{"compound": "alpha-CuAlCl₄", "method": "r²SCAN", "shear modulus [GPa]": 8, "Young's modulus [GPa]": 20}